## Sr4V4O11 (C2)
HSE06 results
calculated smallest direct gap: 2.74 eV
calculated Eg (with SOC): 2.64 eV

## Ba3Ge2As4 (P21/c)
HSE06 results
n-type Fermi surface complexity factor Nv*K* from HSE06: 2.8
HSE06 electron effective mass along the lightest direction: 0.51 m_e
HSE06 electron effective mass along the heaviest direction: 1.58 m_e
minimum vertical separation between the two lowest conduction bands near the CBM (HSE06): 0.00 eV
assured electron Fermi-surface complexity factor Nv*K* at the HSE06 level: 2.6
assured electron DOS mass mde calculated with the HSE06 hybrid functional: 1.37 m_e

## As1 C1 Zr2 (10-12) (P63/mmc)
r2SCAN results
electron work function: 3.26 eV

## Ti2MoCu (Fm-3m)
r2SCAN results
mean linear thermal expansion coefficient at 300 K within the full quasi-harmonic approximation (r2SCAN): 8.7 ppm/K
degree of cancellation of the positive thermal expansivity contribution by negative-γ phonon modes at T = 300 K (r2SCAN meta-GGA): 0.00 %
Young's modulus × (r2SCAN average linear CTE at 300 K)²: 12.4 J/(m³ K²)

## Ca1 Mo5 O8 (P21/c)
r2SCAN results
formation energy: -2.14 eV per atom

## As1 F1 Mn1 Sr1 (P4/nmm)
HSE06 with independent particles, at long wavelengths results
long-wavelength birefringence in the independent-particle approximation with HSE06 bands: 0.238
static refractive index (HSE06, independent-particle approximation): 2.52

## KGaTe2 (I4/mcm)
r2SCAN results
ρ: 4.63 g/cc
cohesive energy of the solid: 2.90 eV per atom

## O13 Se4 Ta2 (Pc), temperature: 300
PET-MAD, anharmonic (SCPH), static frequency at 300 K, on a structure that the potential relaxed and DFT didn't results
static-limit frequency of the softest q = 0 optical phonon at 300 K from SCPH with a machine-learned force field: 30 1/cm

## orthorhombic calcium hafnate (100)
r2SCAN+rVV10 results
γ_surf: 1.70 J m-2

## Be1 Cd3 S4 (Pmn21)
r2SCAN+rVV10 results
atomic volume: 21.8 Å3/atom

## Al2 Bi1 Sb1 (I-42d)
r2SCAN+rVV10 results
magnetic moment per atom: 0.00 μB/atom

## Cu12 La2 Ni5 (R-3m)
r2SCAN results
largest site-resolved magnetic moment: 0.34 μ_B
saturation magnetization: 0.04 T
absolute DOS spin polarization at EF: 10 %
lowest energy among non-FM spin configurations, referenced to FM: 5 meV per magnetic atom